Simulation summary

crystal	system	functional	remark	result
InP (space group F-43m) doped with Al to 1.2×10²¹ cm⁻³ (6.25% substitution of In)	ordered neutral dopants, r2SCAN+rVV10 lattice parameters of the pristine host, spin-orbit coupling neglected	LAK on r2SCAN geometries	the same calculation in HSE06 missed its lab check	calculated dopant-induced band-gap change ΔE_g between host-derived band edges 0.051 eV
GaN (space group P6_3mc) doped with 6.1×10²⁰ cm⁻³ of P replacing 1.39% of the N atoms	periodically doped with neutral impurities, r2SCAN cell parameters from before doping, excluding SOC	DFT (r2SCAN)	the same calculation in HSE06 missed its lab check; other states lie between the host-like edges	calculated dopant-induced band-gap change ΔE_g between host-derived band edges -0.004 eV
SiGe (F-43m) with Be on 6.25% of the Si sites (1.5×10²¹ cm⁻³)	ordered alloy, periodic array of neutral dopants, at the undoped r2SCAN lattice, no spin-orbit coupling	HSE06 on r2SCAN geometries	this method missed its lab check	calculated dopant-induced band-gap change ΔE_g between host-derived band edges -0.172 eV
3C polytype of SiC (F-43m) with vanadium substituting for 6.25% of the silicon at a dopant density of 3.0×10²¹ cm⁻³	non-SOC calculation, ordered array of charge-neutral dopants, undoped r2SCAN cell parameters, dopant point group -42m	HSE06 on r2SCAN geometries	not checked against measurements; another form is close in energy, and other methods may prefer it; other states lie between the host-like edges	calculated dopant-induced band-gap change ΔE_g between host-derived band edges 0.230 eV; calculated bandgap from the top of the filled bands to the bottom of the empty bands in the doped cell, on the sampled k-mesh 1.719 eV
3C-SiC (F-43m) containing 3.0×10²¹ cm⁻³ of substitutional Be_Si (6.25% of the Si sublattice)	non-SOC calculation, ordered array of charge-neutral dopants, undoped r2SCAN cell parameters, dopant point group -43m	DFT (r2SCAN)	the same calculation in HSE06 missed its lab check; another form is close in energy, and other methods may prefer it	calculated dopant-induced band-gap change ΔE_g between host-derived band edges -0.024 eV
Ge (Fd-3m) doped with 1.56 at.% substitutional Cd (6.8×10²⁰ cm⁻³)	neutral dopants on a regular lattice, r2SCAN cell of the dopant-free crystal, SOC off, L valley used for the CBM	HSE06 on r2SCAN geometries	this method missed its lab check; the band edge that is followed isn't the host's outermost in this method	calculated dopant-induced band-gap change ΔE_g between host-derived band edges -0.256 eV
P63mc phase of GaN incorporating 1.2×10²¹ Cl atoms per cm³ in place of 2.78% of its N atoms	periodically doped with neutral impurities, r2SCAN cell parameters from before doping, excluding SOC	DFT (r2SCAN)	the same calculation in HSE06 missed its lab check	calculated dopant-induced band-gap change ΔE_g between host-derived band edges -0.049 eV
SrTiO3 in the cubic Pm-3m structure with 3.7% of the Ti atoms replaced by Sn (6.2×10²⁰ cm⁻³)	periodically doped with neutral impurities, r2SCAN cell parameters from before doping, excluding SOC	TASK on r2SCAN geometries	the same calculation in HSE06 missed its lab check; forms that distort the whole host were lower	calculated dopant-induced band-gap change ΔE_g between host-derived band edges 0.040 eV
ZnSe (space group F-43m) doped with P to 1.4×10²¹ cm⁻³ (6.25% substitution of Se)	periodically doped with neutral impurities, r2SCAN cell parameters from before doping, excluding SOC	TASK on r2SCAN geometries	the same calculation in HSE06 missed its lab check	calculated dopant-induced band-gap change ΔE_g between host-derived band edges -0.055 eV
P63mc phase of ZnO incorporating 1.2×10²¹ P atoms per cm³ in place of 2.78% of its Zn atoms	periodic neutral doping, host r2SCAN lattice, single mirror plane at the site, without spin-orbit coupling	DFT (r2SCAN)	the same calculation in HSE06 missed its lab check; another form is close in energy, and other methods may prefer it	calculated dopant-induced band-gap change ΔE_g between host-derived band edges 0.290 eV
BAs (space group F-43m) doped with Te to 2.3×10²¹ cm⁻³ (6.25% substitution of As)	periodically doped with neutral impurities, r2SCAN cell parameters from before doping, excluding SOC	TASK on r2SCAN geometries	the same calculation in HSE06 missed its lab check	calculated dopant-induced band-gap change ΔE_g between host-derived band edges -0.089 eV
GaSb (F-43m) with Si on 1.56% of the Ga sites (2.7×10²⁰ cm⁻³)	periodic array of neutral dopants, at the undoped r2SCAN+rVV10 lattice, no spin-orbit coupling	TASK on r2SCAN geometries	the same calculation in HSE06 missed its lab check	calculated dopant-induced band-gap change ΔE_g between host-derived band edges -0.070 eV
cubic SrTiO3 (Pm-3m) with Si on 12.5% of the Ti sites (2.1×10²¹ cm⁻³)	periodic array of neutral dopants, at the undoped r2SCAN lattice, no spin-orbit coupling	LAK on r2SCAN geometries	the same calculation in HSE06 missed its lab check	calculated dopant-induced band-gap change ΔE_g between host-derived band edges -0.077 eV
ZnTe (space group F-43m) doped with Al to 1.1×10²¹ cm⁻³ (6.25% substitution of Zn)	ordered neutral dopants, r2SCAN+rVV10 lattice parameters of the pristine host, spin-orbit coupling neglected	TASK on r2SCAN geometries	the same calculation in HSE06 missed its lab check	calculated dopant-induced band-gap change ΔE_g between host-derived band edges 0.001 eV
Si-site-doped SiGe (F-43m) with 7.3×10²⁰ V atoms per cm³ (3.12% of that sublattice)	non-SOC calculation, ordered alloy host at its undoped r2SCAN lattice constants, periodic neutral impurity array	DFT (r2SCAN)	the same calculation in HSE06 missed its lab check	calculated dopant-induced band-gap change ΔE_g between host-derived band edges 0.117 eV
4H-SiC (P63mc) with O on 2.78% of the Si sites (1.3×10²¹ cm⁻³)	periodic array of neutral dopants, site beside 4 C (hexagonal), at the undoped r2SCAN lattice, site symmetry m, no spin-orbit coupling	LAK on r2SCAN geometries	not checked against measurements; another form is close in energy, and other methods may prefer it; other states lie between the host-like edges	calculated dopant-induced band-gap change ΔE_g between host-derived band edges 0.097 eV
2H-phase WSe2 (P63/mmc) with 4.17% Tc-for-W substitution (dopant concentration 6.7×10²⁰ cm⁻³)	bulk layered crystal, periodic neutral dopants, undoped r2SCAN+rVV10 lattice, site symmetry mm2, no SOC	LAK on r2SCAN+rVV10 geometries	not checked against measurements; another form is close in energy, and other methods may prefer it; other states lie between the host-like edges	calculated dopant-induced band-gap change ΔE_g between host-derived band edges 0.025 eV
cubic ZnS (F-43m) with Br on 1.56% of the S sites (4.0×10²⁰ cm⁻³)	periodic array of neutral dopants, at the undoped r2SCAN lattice, no spin-orbit coupling	LAK on r2SCAN geometries	the same calculation in HSE06 missed its lab check	calculated dopant-induced band-gap change ΔE_g between host-derived band edges -0.016 eV
Be-substituted Si (Fd-3m, dopant site fraction 3.12%, dopant density 1.5×10²¹ cm⁻³)	periodically doped with neutral impurities, r2SCAN cell parameters from before doping, excluding SOC	LAK on r2SCAN geometries	the same calculation in HSE06 missed its lab check	calculated dopant-induced band-gap change ΔE_g between host-derived band edges -0.155 eV